{"formula": "orthorhombic ordered In0.5Ga0.5Sb", "sg": "Pmc2_1, orthorhombic", "case": "In-site Al (Al_In), 1 in 8", "xc": "r²SCAN", "substitutional energy [eV]": -0.06}
{"formula": "tetragonal Au2YSi2", "sg": "I4/mmm, tetragonal", "case": "Si-site Sb (Sb_Si), 1 in 10", "xc": "LAK", "remark": "doubtful: it includes the strain energy of another functional's geometry", "substitutional energy [eV]": 0.78}
{"formula": "monoclinic NiCo3Si8", "sg": "C2/m, monoclinic", "case": "neutral Si vacancy (V_Si) (site 4 of 4), 36-atom cell", "xc": "LDA", "electronic density of states near the Fermi level (within about 0.4 eV) [states/eV per atom]": 0.305}
{"formula": "hexagonal NbCaB4", "sg": "P6/mmm, hexagonal", "case": "(11-20) surface, 9.3 Å film", "xc": "LDA", "remark": "doubtful: it includes the strain energy of another functional's geometry", "γ_surf [J/m2]": 2.96}
{"formula": "tetragonal Rh3MnZr4", "sg": "P4/mmm, tetragonal", "xc": "r²SCAN", "electronic density of states near the Fermi level (within about 0.2 eV) [states/eV per atom]": 0.705}
{"formula": "triclinic Au3LaAs2", "sg": "P-1, triclinic", "case": "La-site Lu (Lu_La), 1 in 4", "xc": "r²SCAN", "electronic density of states near the Fermi level (within about 0.4 eV) [states/eV per atom]": 0.176}
{"formula": "tetragonal SnHg2SiAs4", "sg": "I-4, tetragonal", "case": "Hg-site Li (Li_Hg) (site 2 of 2), 1 in 8", "xc": "HSE06", "calculated largest energy gap near the Fermi level [eV]": 0.337, "calculated highest occupied to lowest unoccupied eigenvalue gap [eV]": 0.000}
{"formula": "2H delafossite copper gallium oxide", "case": "neutral Ga on the Cu site (Ga_Cu), 32-atom cell, from the pure elements", "xc": "LDA", "remark": "doubtful: it includes the strain energy of another functional's geometry", "defect formation enthalpy ΔHf [eV]": -0.09}
{"formula": "rhombohedral V2Mg2SrO8", "sg": "R3m, rhombohedral", "xc": "r²SCAN", "E_form [eV/atom]": -2.74}
{"formula": "hexagonal Zn6Nb2Ti", "sg": "P6/mmm, hexagonal", "xc": "r²SCAN", "electronic density of states near the Fermi level (within about 0.4 eV) [states/eV per atom]": 0.522}
{"formula": "SnInRh2", "case": "thin film exposing the (100) face, about 9 Å thick ({110} on the underlying cubic axes)", "xc": "vdW-DF2", "electronic density of states near the Fermi level (within about 0.2 eV) [states/eV per atom]": 0.545}
{"formula": "Sr2Cu3AuSn4", "sg": "P1", "xc": "WC", "remark": "doubtful: it includes the strain energy of another functional's geometry", "alloy formation enthalpy from the C2/m parent compounds SrCu2Sn2 and SrAu2Sn2 [meV/atom]": -0.745}